pristine molybdenum (110) substrate, surface Mo atom (bonded to H and 10 Mo; level with the adsorbate-free surface's top heavy atom; one of 2 alike) beside reacted HexSH (split into C6H13S (on Mo) and H (on Mo)), adsorbed at an areal density of 0.89/nm² by r²SCAN+rVV10 (remark: other products may be lower) -> length of the Mo–H bond 2.05 Å, shortest Mo-Mo bond distance 2.65 Å, maximum bond distance r_max(Mo–Mo) 3.15 Å
vacancy-compensated antipolar Pbca-Hf₀.₅Zr₀.₅O₂ (3.12 cation% Gd, 3.12 cation% Sc, 1.56% of O sites vacant), σ = 0, single SQS configuration, Hf₁₅Zr₁₅GdScO₆₃ by r²SCAN+rVV10 (remark: not checked against measurements) -> total energy relative to the ferroelectric orthorhombic phase (Pca21) -14.2 meV per formula unit